Simulation summary

Calculations on the (111) surface of Rb2PdI6 (space group Fm-3m) (12.8 Å film) with hybrid DFT (HSE06) yield an electron affinity of 5.24 eV. Calculations on the YLi3As2 (11-20) surface (space group P-3m1) (12.6 Å thick) with DFT (PBEsol) yield an electron affinity of 3.24 eV. With DFT (PBEsol), we obtain for the TlCsTeSe2 (010) surface (space group C2/m) (5.4 Å thick) an electron affinity of 2.68 eV. With DFT (LDA), we obtain for a two-dimensional (2D) nanosheet of MoTe2 (molybdenum ditelluride) an electron affinity of 4.21 eV.